{"formula": "LiScSi₂O₆ pyroxene", "sg": "C2/c", "xc": "r2SCAN meta-GGA", "electron density of states mass [m_e]": 9.6, "effective density of conduction states at 300 K [per cm³]": 7.4e+20, "distance to the next conduction band [eV]": 0.00, "hole mass [m_e]": 4.2, "hole density of states mass [m_e]": 7.2, "effective density of valence states at 300 K [per cm³]": 4.8e+20}
{"formula": "RbCu₃Se₂", "sg": "P3̄m1", "xc": "r2SCAN+rVV10", "electron density of states mass [m_e]": 0.54, "effective density of conduction states at 300 K [per cm³]": 1e+19, "distance to the next conduction band [eV]": 0.72, "hole mass [m_e]": 0.83, "hole density of states mass [m_e]": 1.3, "effective density of valence states at 300 K [per cm³]": 3.9e+19}
{"formula": "C₇H₈O₃S", "sg": "P2₁2₁2₁", "xc": "r2SCAN+rVV10", "electron density of states mass [m_e]": 9.6, "effective density of conduction states at 300 K [per cm³]": 7.4e+20, "distance to the next conduction band [eV]": 0.00, "hole mass [m_e]": 5.2, "hole density of states mass [m_e]": 7.3, "effective density of valence states at 300 K [per cm³]": 5e+20}
{"formula": "C₁₀H₆N₂O₄S", "sg": "P1̄", "xc": "r2SCAN+rVV10", "electron density of states mass [m_e]": 4.5, "effective density of conduction states at 300 K [per cm³]": 2.4e+20, "distance to the next conduction band [eV]": 0.00, "hole mass [m_e]": 3.9, "hole density of states mass [m_e]": 4.1, "effective density of valence states at 300 K [per cm³]": 2.1e+20}
{"formula": "Cs₄Rb₂Zn₂O₅", "sg": "Cm", "xc": "r2SCAN meta-GGA", "electron density of states mass [m_e]": 0.42, "effective density of conduction states at 300 K [per cm³]": 6.7e+18, "distance to the next conduction band [eV]": 1.37, "hole mass [m_e]": 7.9, "hole density of states mass [m_e]": 14, "effective density of valence states at 300 K [per cm³]": 1.3e+21}
{"formula": "Tl₃Sc₂VS₆", "sg": "C2/m", "xc": "r2SCAN meta-GGA", "electron density of states mass [m_e]": 1.1, "effective density of conduction states at 300 K [per cm³]": 2.8e+19, "distance to the next conduction band of its spin [eV]": 0.80, "distance to the conduction bottom of the other spin [eV]": 0.65, "hole mass [m_e]": 0.42, "hole density of states mass [m_e]": 0.46}
{"formula": "SrAg₂GaF₈", "sg": "P2/m", "xc": "r2SCAN meta-GGA", "electron density of states mass [m_e]": 4.2, "effective density of conduction states at 300 K [per cm³]": 2.1e+20, "distance to the next conduction band of its spin [eV]": 3.69, "distance to the conduction bottom of the other spin [eV]": 2.94, "hole mass [m_e]": 6.3, "hole density of states mass [m_e]": 5.7}
{"formula": "RbMnHfF₇", "sg": "Cmcm", "xc": "r2SCAN+U", "electron density of states mass [m_e]": 0.57, "effective density of conduction states at 300 K [per cm³]": 1.1e+19, "distance to the next conduction band of its spin [eV]": 0.29, "hole density of states mass [m_e]": 31, "effective density of valence states at 300 K [per cm³]": 4.3e+21, "distance to the next valence band of its spin [eV]": 0.00}
{"formula": "YAlO₃", "sg": "R3̄c", "xc": "r2SCAN meta-GGA", "electron density of states mass [m_e]": 3.4, "effective density of conduction states at 300 K [per cm³]": 1.6e+20, "distance to the next conduction band [eV]": 0.00, "hole mass [m_e]": 1.2, "hole density of states mass [m_e]": 1.7, "effective density of valence states at 300 K [per cm³]": 5.5e+19}
{"formula": "K₃Ca₂RhO₆", "sg": "C2/m", "xc": "r2SCAN meta-GGA", "electron density of states mass [m_e]": 11, "effective density of conduction states at 300 K [per cm³]": 9.4e+20, "distance to the next conduction band of its spin [eV]": 0.00, "hole mass [m_e]": 9.2, "hole density of states mass [m_e]": 13, "effective density of valence states at 300 K [per cm³]": 1.2e+21}
{"formula": "Rb₂ReI₂Cl₄", "sg": "C2/m", "xc": "r2SCAN+rVV10", "electron density of states mass [m_e]": 12, "effective density of conduction states at 300 K [per cm³]": 9.8e+20, "distance to the next conduction band of its spin [eV]": 0.00, "hole mass [m_e]": 3.0, "hole density of states mass [m_e]": 4.5, "effective density of valence states at 300 K [per cm³]": 2.4e+20}
{"formula": "C₆H₄CuN₄O₂", "sg": "P2₁2₁2₁", "xc": "r2SCAN+rVV10", "electron density of states mass [m_e]": 12, "effective density of conduction states at 300 K [per cm³]": 1.1e+21, "distance to the next conduction band of its spin [eV]": 0.00, "distance to the conduction bottom of the other spin [eV]": 1.51, "hole mass [m_e]": 13, "hole density of states mass [m_e]": 8.5}